triclinic Mo3BN5 (space group P1, #1)
functional: r2SCAN
density ρ: 6.07 g/cm^3
energy above the convex hull of competing phases: 84 meV atom⁻¹
atomization energy per atom: 5.88 eV atom⁻¹
electronic density of states at the Fermi level N(EF): 0.16 per eV per atom

cubic Laves phase LaAl2
functional: r2SCAN
density ρ: 4.76 g/cm^3
energy above the convex hull of competing phases: -66 meV atom⁻¹
atomization energy per atom: 4.25 eV atom⁻¹
electronic density of states at the Fermi level N(EF): 0.62 per eV per atom
measured: density = 4.74 g/cm³ (X-ray density)

trigonal Co3Ni3C (space group P-3m1, #164)
functional: PBEsol
density ρ: 8.76 g/cm^3
energy above the convex hull of competing phases: 100 meV atom⁻¹
electronic density of states at the Fermi level N(EF): 0.87 per eV per atom

monoclinic Cs10Rb2TiPb5Sn3S4 (space group P21/m, #11)
functional: r2SCAN+rVV10
density ρ: 4.70 g/cm^3
energy above the convex hull of competing phases: 33 meV atom⁻¹
atomization energy per atom: 2.91 eV atom⁻¹